| compound | symmetry | method | remark | formation energy per atom [eV/atom] |
|---|---|---|---|---|
| Cu₂B₂STe₃ | C2, #5 | r2SCAN+D3(BJ) | doubtful: it includes the strain energy of another functional's geometry | 0.00 |
| CoPt₃Si₈ | Cmmm, #65 | HSE06 | - | -0.48 |
| KAlH2 | Cmcm | r2SCAN | - | -0.25 |
| Tl2HSI | P4mm | r2SCAN | - | -0.52 |
| InGa₂BP₄ | Pm, #6 | MACE-MPA-0 (machine-learned potential) | - | -0.14 |
| CaAs2S3O | Cm | SevenNet-l3i5 (machine-learned potential) | - | -0.87 |
| Ga₃AlP₂As₂ | R3m, #160 | HSE06 | - | -0.53 |
| Hf₂Si₂TeSe | P4mm, #99 | PBEsol | - | -0.92 |
| InBiS₄ | P2/c, #13 | r2SCAN | - | -0.31 |
| Zr₂Mo₂CN | P2/m, #10 | SG4 | - | -0.70 |
| Ta₃NbW₂ | P4/mmm, #123 | PBEsol | - | -0.06 |
| InNiSn | P42/mmc | r2SCAN | - | -0.03 |
| BaBeSbH | P3m1, #156 | RPA@r2SCAN | - | -0.76 |
| cubic BAs | F4̄3m, #216 | r2SCAN+SOC | doubtful: it includes the strain energy of another functional's geometry | -0.11 |
| La₂Al₂Te | R3̄m, #166 | LDA | - | -0.94 |
| SrTaO₃ | P4/mbm, #127 | r2SCAN+D3(BJ)-ATM | - | -3.16 |
| Cs2Hg3Pb2S8 | P-1 | r2SCAN | - | -0.53 |
| Ba₂MgCdGa₆ | C222, #21 | PET-OMAD-S (machine-learned potential) | - | -0.40 |
| Ba2FeSbO6 | Fm-3m | SCAN | not the ground state; doubtful: it includes the strain energy of another functional's geometry | -2.42 |
| KSrSb | P4/nmm, #129 | HSE06 | - | -0.86 |
| La₃HF₂Cl₆ | Cm, #8 | vdW-DF2 | - | -2.92 |
| Na3LuO3 | Pm-3m | LDA | - | -2.34 |
| half-Heusler LiAlSn | F-43m | r2SCAN | - | -0.25 |
| W₃Ti | Pm3̄n, #223 | MS-B86bl | - | 0.09 |